DFT results

At the HSE06 level, TiPt4Cu (No. 216) shows a N(E) within ~0.2 eV of EF of 0.372 states/eV per atom.